formula; space group; system; method; lowest optical phonon at the zone centre (negative if imaginary) [cm⁻¹]
HfTaGe; Ima2; -; MACE-MPA-0 (machine-learned potential); 69.28
ZrIn2Ga; I4/mmm; at 1.5 GPa; r²SCAN; 89.62